Simulation summary

near-interface H interstitial at SiO2 on GaN(1-100), 5.7 Å into the GaN from interface 1, bonded to 1 Ga + 1 N at charge +1, bonded to 3 Ga at charge -1
functional: HSE06
remark: one site in one model; this method missed its lab check
transition level above valence band of GaN (+1/-1): 2.77 eV
transition level below conduction band of GaN (+1/-1): 0.44 eV
transition level above valence band of amorphous SiO2 (+1/-1): 3.66 eV
transition level below conduction band of amorphous SiO2 (+1/-1): 3.81 eV